Simulation summary

* anatase (titania), Si-for-O substitution: DD-RSH-CAM (remark: this charge state isn't settled) nearest-neighbour Si–O distance, charge state +6 1.67 angstrom, distance of the Si atom from the lattice site, charge +6 1.85 angstrom, nearest-neighbour Si–O distance, charge state +3 1.64 angstrom, distance of the Si atom from the lattice site, charge +3 1.89 angstrom
* ordered Hf0.5Zr0.5O2 (space group P2_1), Si-for-O substitution, an ordered alloy, on the 2a site with 2 Zr + 1 Hf + 1 O neighbours at a mean 2.21 Å: DD-RSH-CAM nearest-neighbour Si–O distance, charge state 0 1.77 angstrom, distance of the Si atom from the lattice site, charge 0 0.94 angstrom, nearest-neighbour Si–Zr distance, charge state -2 2.41 angstrom, distance of the Si atom from the lattice site, charge -2 0.80 angstrom
* alpha-gallia (space group R-3c), Si-for-Ga substitution: r²SCAN nearest-neighbour Si–O distance, charge state +1 1.77 angstrom, distance of the Si atom from the lattice site, charge +1 0.11 angstrom
* tetragonal barium titanium oxide (space group P4mm), interstitial Si: r²SCAN (remark: the perfect host is probably unstable at 0 K) nearest-neighbour Si–O distance, charge state +4 1.67 angstrom
* ferroelectric orthorhombic zirconium oxide, Si-for-Zr substitution: HSE (remark: this charge state isn't settled) nearest-neighbour Si–O distance, charge state +4 1.70 angstrom, distance of the Si atom from the lattice site, charge +4 0.73 angstrom, nearest-neighbour Si–O distance, charge state +2 1.67 angstrom, distance of the Si atom from the lattice site, charge +2 0.24 angstrom, nearest-neighbour Si–O distance, charge state 0 1.74 angstrom, distance of the Si atom from the lattice site, charge 0 0.27 angstrom
* B-Ta2O5 (space group C2/c), Si on O's site, on the 4e site with 2 Ta neighbours at a mean 1.91 Å: r²SCAN (remark: this charge state isn't settled) nearest-neighbour Si–O distance, charge state +1 1.69 angstrom, distance of the Si atom from the lattice site, charge +1 1.92 angstrom, nearest-neighbour Si–O distance, charge state -2 1.77 angstrom, distance of the Si atom from the lattice site, charge -2 1.38 angstrom
* wurtzite zinc(II) oxide (space group P6_3mc), Si-for-Zn substitution: r²SCAN nearest-neighbour Si–O distance, charge state +2 1.66 angstrom, distance of the Si atom from the lattice site, charge +2 0.02 angstrom
* A-lanthanum(III) oxide, interstitial Si: r²SCAN nearest-neighbour Si–O distance, charge state +4 1.62 angstrom, nearest-neighbour Si–O distance, charge state +2 1.70 angstrom, nearest-neighbour Si–O distance, charge state 0 1.76 angstrom
* tetragonal lead titanium oxide (space group P4mm), Si-for-O substitution, on the 1b site with 1 Ti neighbours at a mean 1.76 Å: r²SCAN nearest-neighbour Si–O distance, charge state +6 1.68 angstrom, distance of the Si atom from the lattice site, charge +6 3.51 angstrom, nearest-neighbour Si–O distance, charge state +2 1.73 angstrom, distance of the Si atom from the lattice site, charge +2 1.32 angstrom, nearest-neighbour Si–Ti distance, charge state -2 2.32 angstrom, distance of the Si atom from the lattice site, charge -2 0.14 angstrom
* cubic strontium titanium oxide (space group Pm-3m), interstitial Si: r²SCAN nearest-neighbour Si–O distance, charge state +4 1.60 angstrom